Mg_{Ga} in IGZO (ZnInGaO4) [R3m, No. 160] was studied in hybrid DFT (HSE06) (remark: a lower state may be missing; a charge may not be stable; not checked against measurements), where its zero-phonon line energy E_ZPL for capture of an electron by the defect with charge 0 equals 2.47 eV, its reorganization energy for electron capture by the q = 0 defect equals 1.44 eV, its average phonon energy for electron capture in charge state 0 equals 42 meV, its lower bound on the HR factor for electron capture at charge 0 equals 34.2, its classical electron capture barrier for charge state 0 equals 0.18 eV and its vertical emission energy for radiative electron capture by the 0 state equals 1.03 eV.
Within DD-r2SCAN, Pt_{i} in low quartz (silicon(IV) oxide) (spin magnetic moments of 1 and 0 μB in charge states +1 and 0, respectively) (remark: such values missed their lab check) is found to have a vertical optical emission energy, conduction band to defect, charge +1 before capture of 3.36 eV, an E_opt (vertical), electron photoionization to the conduction band from charge 0 of 6.95 eV, a vertical emission energy for radiative capture of a hole by the defect in charge state 0 of 3.63 eV and a vertical absorption energy for exciting a valence band electron to the defect at charge +1 of 7.22 eV.